DFT results

Task: estimate the DFT (LDA) result for ZrMoCS (P-6m2).
Answer: N(E) within ~0.4 eV of E$_{F}$ 0.527 states/eV per atom

Q: What does LAK give for Ge$_{3}$Si$_{7}$Sn$_{2}$ (Cm)?
A: The N(E) within ~0.4 eV of E$_{F}$ is 0.149 states/eV per atom.